Sc₃AlN₄ (C2/m), shear strain of +2.25% between the [100] and [010] directions; DFT-PBE; harmonic mean of the directional hole effective masses: 0.410 m_e; total energy per atom referenced to zero strain: 2.137 meV per atom; shearing stress: 2.837 GPa
K₂SbNbO₆ (Pmm2); DFT-PBEsol; volume per atom: 12.6 Å3/atom